{"formula": "amorphous multicomponent oxide with In, Ga and Zn cations in a mole ratio of 2:1:1", "case": "In atom (bonded to 5 O; 3.66 Å from the defect) at an O vacancy holding one H (charge -1; as H on metal; the missing O was bonded to 1 In and 2 Ga; nearest metals Ga at 1.8 Å, In at 2.1 Å, Ga at 2.7 Å, In at 3.2 Å and Zn at 3.3 Å)", "xc": "r2SCAN", "remark": "not checked against measurements; a learned potential made the glass; it may ionize in a larger cell; metals trap two of the electrons, and in HSE06 such forms are almost never as stable as charge +1; includes a lasting rearrangement of the glass; without the cell's charged background, about 0.2 eV higher per unit of positive charge; with the core hole its sign may differ", "initial-state contribution to the In 1s binding energy shift from the average over In atoms in the defect-free film [eV]": -0.02, "initial-state In 1s core-level shift (CLS) from the same atom's binding energy in the pristine structure [eV]": -0.24}
{"formula": "amorphous InGaZnO4 (cooled at 3 K/ps)", "case": "O atom (bonded to 1 In, 1 Ga and 2 Zn; 2.98 Å from the defect) at an O vacancy (charge +2; the missing O was bonded to 1 In, 1 Ga and 2 Zn; nearest metals Zn at 2.1 Å, Zn at 2.2 Å, Ga at 2.2 Å, In at 2.3 Å and Ga at 2.9 Å)", "xc": "LAK on r²SCAN geometries", "remark": "such values missed their lab check; a learned potential made the glass", "¹⁷O quadrupole coupling constant (C_Q) [MHz]": -1.50}
{"formula": "4H-CSi", "case": "beryllium substitutional on silicon, at the h site of Si, total magnetic moment 2 μ_B for q = 0 and 1 μ_B for q = -1", "xc": "r2SCAN", "remark": "the spin is unsure; from an extrapolated curve; such values missed their lab check", "E(q = 0, Req of q = -1) − E(q = 0, Req of q = 0) [eV]": 0.13, "Huang–Rhys S of the final charge state 0 after a vertical transition at the geometry of charge state -1": 2.0}
{"formula": "Si(100)-(2×1), with one H on each dimer atom, after adsorbing 3.4 HCl per nm²", "case": "1.18 nm² cell", "xc": "HSE06//r²SCAN+rVV10", "remark": "a rebuilt layer, which a real surface needn't reach; r2SCAN+rVV10 missed its lab check on level shifts", "slab VBM vs. vacuum [eV]": -6.03, "vacuum-aligned CBM energy of the slab [eV]": -3.99}